Simulation summary

* AuCs4H3 (space group Fmmm, No. 69), Fmm2 site ordering: PBEsol+D3 (remark: doubtful: it includes the strain energy of another functional's geometry) ΔHf -0.23 eV atom⁻¹